According to r2SCAN on r2SCAN+rVV10 geometries, a surface O atom (bonded to H and 2 Hf; 0.1 Å below the adsorbate-free surface's top heavy atom) beside reacted HBr (split into Br (on Hf) and H (on O)) on (001) facet of monoclinic-phase HfO2, fluorinated to 7.6 bridging F per nm² (coverage 0.95 per nm²) (remark: one of several forms of this termination; the surface is metastable, as it has a lower form; other products may be lower) has an O Bader charge (ground state) of -1.33 e and a net Bader charge of the core-ionized oxygen atom, core-hole charge included of -1.00 e.
According to r2SCAN, an O atom (bonded to 2 Hf at 1.92 to 2.12 Å and 1 Mg at 1.95 Å; bonded to the added Mg; 3.4 Å into the monoclinic HfO2(001) from the electrode's outer plane) at Mg on Hf's site (2.9 Å into the monoclinic HfO2(001) from the electrode's outer plane) in a stack of (001)-oriented monoclinic HfO2 between (001)-oriented Ti3AlC electrodes (remark: one small model of the interface; the stack's own moments are left out) has an O Bader charge (ground state) of -1.38 e and a core-hole-induced increase in on-site electron occupation for bands within about 1 eV of E_F of 0.00.
At the r2SCAN on r2SCAN+rVV10 geometries level, a surface O atom (bonded to H and 3 La; 0.3 Å below the adsorbate-free surface's top heavy atom; one of 2 alike) beside reacted SiCl4 (split into Cl3Si (on O) and Cl (on La)) on hydroxylated hexagonal La2O3(0001) with a surface OH concentration of 10.0 × 10¹⁴ cm⁻² (coverage 0.83 per nm²) (remark: one of several forms of this termination; the surface is metastable, as it has a lower form; other products may be lower; a little less sure, as it converged slowly) shows a net Bader charge of the core-ionized oxygen atom, core-hole charge included of -0.81 e.
At the r2SCAN on r2SCAN+rVV10 geometries level, a surface O atom (bonded to 2 Zr, and to C of the adsorbate; level with the adsorbate-free surface's top heavy atom) beside intact adsorbed acetone on pristine monoclinic ZrO2(-111) (coverage 0.75 per nm²) (remark: a bond of the surface opens) shows an O Bader charge (ground state) of -1.26 e and a net Bader charge of the core-ionized oxygen atom, core-hole charge included of -0.76 e.
At the r2SCAN on r2SCAN+rVV10 geometries level, an O atom (bonded to C, and to Ta of the surface; O-C 1.20 Å, O-surface Ta 2.28 Å; one of 2 alike) of intact adsorbed W(CO)6 on structurally distorted (100)-oriented cubic TaN with a bare surface (coverage 0.65 per nm²) (remark: the thin slab distorts; the surface is metastable, as it has a lower form; a lower magnetic state wasn't used) shows an O Bader charge (ground state) of -1.25 e, a net Bader charge of the core-ionized oxygen atom, core-hole charge included of -0.79 e and a Bader electrons gained by the adsorbate upon core-hole creation (overestimates the charge transfer) of 0.82.
According to r2SCAN on r2SCAN+rVV10 geometries, a surface O atom (bonded to H and 3 In; 0.1 Å above the adsorbate-free surface's top heavy atom) beside reacted H2O2 (split into HO2 (on In) and H (on O)) on bare bixbyite In2O3(111) (coverage 0.56 per nm²) (remark: other products may be lower) has an O Bader charge (ground state) of -1.32 e and a net Bader charge of the core-ionized oxygen atom, core-hole charge included of -0.87 e.
According to r2SCAN, a fluorine–vacancy defect pair (F_{O}–V_{La}) in rhombohedral LaAlO3 in R-3c (charge -2, atom: O with 2 Al at 1.86 to 1.87 Å and 3 La at 2.53 to 2.66 Å, 2.7 Å from the defect) has a net Bader charge on O in the ground state of -1.55 e and a change in O Bader charge relative to the perfect crystal of 0.00 e.
At the r2SCAN on r2SCAN+rVV10 geometries level, a surface O atom (bonded to Si, and to Sb of the adsorbate; 0.3 Å below the adsorbate-free surface's top heavy atom) beside the adsorbed product of the step O-H* + Sb(OEt)3 → O-Sb(OEt)2* + EtOH on SiO2(101) (α-cristobalite, single SiOH: 4.9 nm⁻²) (coverage 0.61 per nm²) (remark: the product may have lower forms) shows an O Bader charge (ground state) of -1.47 e.
At the r2SCAN on r2SCAN+rVV10 geometries level, a surface O atom (bonded to Al, and to W of the adsorbate; level with the adsorbate-free surface's top heavy atom) beside the adsorbed product of the step O-H* + WF6 → O-WF5* + HF on AlN(10-10), with one OH on each top Al and one H on each top N (coverage 1.08 per nm²) (remark: the surface is metastable, as it has a lower form; the product may have lower forms) shows an O Bader charge (ground state) of -1.21 e and a net Bader charge of the core-ionized oxygen atom, core-hole charge included of -0.75 e.
At the r2SCAN on r2SCAN+rVV10 geometries level, a surface O atom (bonded to H and 2 Zn; accepting an H bond from O; 0.1 Å above the adsorbate-free surface's top heavy atom; one of 2 alike) beside intact adsorbed HfCp(NMe2)3 on hydroxylated wurtzite ZnO(0001) (5.6 bridging OH/nm²) (coverage 0.92 per nm²) (remark: the slab has an unscreened polarization field; partly dissociated, with a bond stretched by over 18%; a bond of the surface opens; less sure, as electrons probably drifted into a level that the hole pulls down) shows a net Bader charge of the core-ionized oxygen atom, core-hole charge included of -0.82 e.
According to r2SCAN on r2SCAN+rVV10 geometries, an O atom (bonded to C, and to 3 Ta of the surface) of intact adsorbed acetic acid on uncovered (110) face of tantalum (coverage 0.81 per nm²) (remark: at best metastable, as a reacted form is lower) has an O Bader charge (ground state) of -1.24 e, a net Bader charge of the core-ionized oxygen atom, core-hole charge included of -0.79 e and a Bader electrons gained by the adsorbate upon core-hole creation (overestimates the charge transfer) of 0.55.
At the r2SCAN level, an O atom (bonded to 2 Hf at 2.07 to 2.26 Å and 2 Zr at 2.22 Å; 3.2 Å from the defect's centre; 3.7 Å into the orthorhombic Hf0.5Zr0.5O2 from the electrode's outer plane that the polarization points towards) at an O vacancy (4.4 Å into the orthorhombic Hf0.5Zr0.5O2 from the electrode's outer plane that the polarization points towards) in a stack of orthorhombic Hf0.5Zr0.5O2 sandwiched between two TiN(111) electrodes (remark: one small model of the interface; the stack's own moments are left out) shows an O Bader charge (ground state) of -1.39 e.
At the r2SCAN on r2SCAN+rVV10 geometries level, an O atom (bonded to H and O, and to Ga of the surface) of intact adsorbed H2O2 on clean GaAs(110) surface (coverage 0.74 per nm²) (remark: at best metastable, as a reacted form is lower) shows an O Bader charge (ground state) of -0.71 e.
At the r2SCAN level, an aluminum–vacancy defect pair (Al_{Mg}–V_{O}) in MgO (charge +1) shows a q_Bader(O) for one atom 3.8 Å from the defect center of -1.68 e and a mean QTAIM charge q(Mg) of 3 atoms 4.4 Å from the centre of the defect of 1.67 e.
At the r2SCAN on r2SCAN+rVV10 geometries level, an O atom (in a molecule with no bond to the surface; bonded to C; one of 6 alike) of intact adsorbed Mo(CO)6 on InGaZnO4 (amorphous, 6.9 surface OH per nm²) (coverage 0.86 per nm²) (remark: one small patch, and a learned potential made the glass; the surface is metastable, as it has a lower form) shows an O Bader charge (ground state) of -1.15 e, a net Bader charge of the core-ionized oxygen atom, core-hole charge included of -0.69 e, a Bader electrons gained by the adsorbate upon core-hole creation (overestimates the charge transfer) of 0.06 and a CLS_max − CLS_min for O 1s over like atoms (initial state) of 0.10 eV.
At the r2SCAN on r2SCAN+rVV10 geometries level, an O atom (bonded to H and C; donating an H bond to O) of intact adsorbed acetic acid on clean a-Al2O3 slab (coverage 0.90 per nm²) (remark: one small patch, and a learned potential made the glass; at best metastable, as a reacted form is lower) shows an O Bader charge (ground state) of -1.23 e, a net Bader charge of the core-ionized oxygen atom, core-hole charge included of -0.71 e and a Bader electrons gained by the adsorbate upon core-hole creation (overestimates the charge transfer) of 0.16.
According to r2SCAN on r2SCAN+rVV10 geometries, an O atom (bonded to N) of intact adsorbed Co(CO)3(NO) on uncovered (111) face of rhodium (coverage 1.01 per nm²) (remark: at best metastable, as a reacted form is lower) has an O Bader charge (ground state) of -0.47 e.
At the r2SCAN on r2SCAN+rVV10 geometries level, an O atom (bonded to 2 Si of the surface) of reacted SOCl2 (split into Cl2S (with no bond to the surface) and O (on Si)) on Si(100)-(2×1), with one Cl on each dimer atom (coverage 0.85 per nm²) (remark: other products may be lower) shows an O Bader charge (ground state) of -1.62 e, a net Bader charge of the core-ionized oxygen atom, core-hole charge included of -0.95 e and a Bader electrons gained by the adsorbate upon core-hole creation (overestimates the charge transfer) of 0.30.
At the r2SCAN on r2SCAN+rVV10 geometries level, a surface O atom (bonded to 2 Sn, and to Ga of the adsorbate; 0.7 Å below the adsorbate-free surface's top heavy atom) beside the adsorbed product of the step O-GaEt2* + H2O → O-GaEt(OH)* + C2H6 (earlier: GaEt3 binds at O-H and loses Et as C2H6) on hydroxylated rutile SnO2(110), with 4.7 terminal OH and 4.7 bridging OH per nm² (coverage 0.78 per nm²) (remark: the product may have lower forms) shows an O Bader charge (ground state) of -1.29 e and a net Bader charge of the core-ionized oxygen atom, core-hole charge included of -0.79 e.
According to r2SCAN on r2SCAN+rVV10 geometries, an O atom (bonded to H and C, and to Si of the surface; donating an H bond to N) of intact adsorbed EtOH on amorphous Si3N4 with 4.3 F and 4.3 NH per nm² (coverage 0.86 per nm²) (remark: one small patch, and a learned potential made the glass; the surface is metastable, as it has a lower form) has an O Bader charge (ground state) of -1.30 e, a net Bader charge of the core-ionized oxygen atom, core-hole charge included of -0.80 e and a Bader electrons gained by the adsorbate upon core-hole creation (overestimates the charge transfer) of 0.19.
At the r2SCAN level, one additional O atom incorporated in an amorphous Ta4N5 matrix (in one cell, at the most stable site, with nearby atoms Ta 1.95, Ta 2.15, Ta 2.36 Å away) (remark: a most stable site has a host atom moved to another place, and a lower one may have been missed; a learned potential made the glass) shows an O Bader charge of -1.25 e, an estimated partial volume per O atom of 6.2 Å^3 and a Δr_max over all host atoms (found for N) of 2.80 Å.
According to r2SCAN, W on Hf's site next to Y on Zr's site in HfZrO4 in Pc (polar orthorhombic phase, Hf and Zr in alternate (001) planes, charge +1) has a mean QTAIM charge q(O) of 2 atoms 3.1 Å from the centre of the defect of -1.33 e, a q_Bader(O) for one atom 3.3 Å from the defect center of -1.32 e, a q_Bader(O) for one atom 3.5 Å from the defect center of -1.34 e, a q_Bader(O) for one atom 3.6 Å from the defect center of -1.34 e, a q_Bader(O) for one atom 3.7 Å from the defect center of -1.29 e and a q_Bader(O) for one atom 3.8 Å from the defect center (lower of 2 distinct values at this distance) of -1.35 e.
According to r2SCAN on r2SCAN+rVV10 geometries, a surface O atom (bonded to H and 2 Ti; 1.3 Å below the adsorbate-free surface's top heavy atom) beside intact adsorbed Si(nPr)Cl3 on hydroxylated anatase TiO2 (001) facet with 4.7 singly coordinated OH groups per nm² (coverage 0.78 per nm²) (remark: the real surface's full reconstruction is left out) has an O Bader charge (ground state) of -1.26 e and a net Bader charge of the core-ionized oxygen atom, core-hole charge included of -0.84 e.
According to r2SCAN, a magnesium–tin defect pair (Mg_{Ga}–Sn_{Ga}) in monoclinic Ga2O3 (charge 0, on the Ga site with 6 O at 1.94 to 2.07 Å, atom: O with 1 Ga at 1.82 Å, 1 Sn at 1.99 Å and 1 Mg at 2.04 Å, 2.0 Å from the defect) has a net Bader charge on O in the ground state of -1.33 e and a change in O Bader charge relative to the perfect crystal of -0.03 e.